{"formula": "ordered W0.5Mo0.5Se1.5Te0.5", "sg": "P3m1", "case": "neutral W-site vacancy (V_W), 24-atom cell", "xc": "PBE+D3(BJ)", "mean outward shift of the defect site's first shell of neighbours [Å]": -0.006, "largest shift of a host atom [Å]": 0.081}
{"formula": "Hf3 S4 Se2", "case": "two-dimensional crystal", "xc": "DFT-PBEsol", "electron affinity [eV]": 5.13}
{"formula": "ordered In0.5Ga0.5Te", "sg": "P63mc", "case": "two-dimensional crystal, 1 layer", "xc": "r2SCAN+D3(BJ)-ATM", "computed band gap [eV]": 1.77}
{"formula": "rock-salt scandium nitride", "case": "neutral Sc-site vacancy (V_Sc), 54-atom cell", "xc": "optB88-vdW", "remark": "doubtful", "net spin moment of the cell [μB]": 0.001, "largest spin moment on one atom [μB]": 0.000}
{"formula": "TaWMo2", "sg": "Fm-3m", "case": "(110) surface, 4.5 Å film", "xc": "optB88-vdW", "computed band gap [eV]": 0.00}
{"formula": "Ni2 Pd1", "sg": "P-3m1", "case": "(10-10) surface plane, 9.1 Å film", "xc": "DFT-PBE", "work function [eV]": 4.81}
{"formula": "Hf2Ti2CN3", "sg": "R-3m", "case": "P substituting for N (next to 3 Hf and 3 Ti), 8.33% P", "xc": "DFT-PBEsol", "density of states within about 0.4 eV of the Fermi level [states/eV per atom]": 0.319}
{"formula": "full-Heusler LiPd2Ge", "case": "(110) surface plane, 4.2 Å film", "xc": "DFT (LDA)", "density of states within about 0.2 eV of the Fermi level [states/eV per atom]": 0.424}